formula, case, method, remark, "energy of removal at the most favourable site found, using surface ligands where any are needed [eV]"
TiN(100) + 22.4 O/nm² (adsorbed on the bare surface), "removal of one surface atom as Ti(g), A = 0.71 nm² per surface cell", rev-vdW-DF2//r2SCAN+rVV10, "not checked against measurements; a rebuilt layer, which a real surface needn't reach; an upper bound; the slab may be too thin", 10.23
"monolayer MoS2, after adsorbing 11.5 H per nm²", "removal of one surface atom as H2S(g), 1.40 nm² cell", RPBE//r2SCAN+rVV10, "not checked against measurements; a rebuilt layer, which a real surface needn't reach; an upper bound", -1.77
clean p(2×2)-reconstructed Si(100) surface with asymmetric (buckled) dimers after uptake of 10.2 Cl atoms/nm², "removal of one surface atom as SiCl2(g), A = 1.18 nm² per surface cell", HSE06//r2SCAN+rVV10, "not checked against measurements; a rebuilt layer, which a real surface needn't reach; an upper bound", 1.40
pristine GaAs(110) after adsorption of 2.2 HF/nm², "removal of one surface atom as GaF3(g), A = 1.35 nm² per surface cell", RPBE//r2SCAN+rVV10, not checked against measurements; an upper bound, 2.20